DFT results

Sr₃InP₃(001) surface (#62), outermost layer Sr, subsurface Sr and P, from the bulk band edges; HSE06; electron affinity: 1.12 eV
rutile SnO2 (P42/mnm), Sb on Sn's site next to Zn on Sn's site; HSE06; transition level above valence band (+2/+1): 0.06 eV; transition level below conduction band (+2/+1): 2.78 eV; transition level above valence band (+1/0): 0.47 eV; transition level below conduction band (+1/0): 2.37 eV; transition level above valence band (0/-1): 0.94 eV; transition level below conduction band (0/-1): 1.90 eV
Cu₂ScO₄(211) surface (#88), outermost layer O, subsurface Cu, from the bulk band edges; r²SCAN; ionization energy: 5.82 eV
Ag₃SnP₇(010) surface (#11), outermost layer a half-occupied layer of AgSnP, subsurface Ag; r²SCAN; outer atoms move out from slab middle (Sn): -0.42 Å; outer atoms move out from slab middle (P): -0.10 Å; outer atoms move out from slab middle (Ag): -0.37 Å